Computed values

compound, case, functional, remark, "core-level C 1s binding-energy shift (relative to C bonded to 2 H, O and C in gaseous Zr(OEt)4) [eV]"
α-cristobalite SiO2(101) with 4.9 single silanols per nm², "C atom (bonded to 2 H, O and C; one of 4 alike) of intact adsorbed Zr(OEt)4, coverage 0.61 per nm²", HSE06 ΔSCF on r2SCAN+rVV10 geometries, not checked against measurements, -0.03